{"compound": "monoclinic Y3CoGa", "space_group": "C2/m", "method": "r2SCAN meta-GGA", "ΔHf [eV per atom]": -0.28}